Computed values

[LC-ωPBE-D3(BJ)/SMD//B3LYP-D4] reaction HF + SiH(OH)(SiH3)2 → SiF(OH)(SiH3)2 + H2 in aqueous solution, in pure water, 1 M undissociated molecules, continuum solvation only (remark: checked against only a few measurements; the continuum hydrates HF too weakly): reaction Gibbs energy ΔrG at 25 °C = -101.3 kJ/mol
[optB88-vdW//rev-vdW-DF2] the reaction NH2* + O* → NH* + OH* on Ni/Si-terminated NiSi(010) (axes b < a < c) (remark: the same calculation in rev-vdW-DF2 missed its lab check): activation energy Ea (reference: reactants adsorbed separately) = 1.05 eV
[HSE06 on r²SCAN geometries] a-InGaZnO (In:Ga:Zn = 3:1:2), O atom (bonded to 1 Ga and 3 Zn; 3.95 Å from the defect) at interstitial H (charge -1; as a hydroxyl; nearest metals Zn at 2.3 Å, Zn at 2.5 Å, In at 2.6 Å, In at 2.6 Å and In at 2.9 Å) (remark: such values missed their lab check; a learned potential made the glass; it may ionize in a larger cell; metals trap two of the electrons, and in HSE06 such forms are almost never as stable as charge +1): ¹⁷O quadrupole coupling constant (C_Q) = 0.99 MHz
[rev-vdW-DF2 with HSE06 band edges] cubic BAs (F-43m), Ta on B's site, with the pure elements as reservoirs (remark: not checked against measurements): midgap formation energy = 4.73 eV, thermodynamically stable charge state at EF = E_VBM + Eg/2 = 0.00 e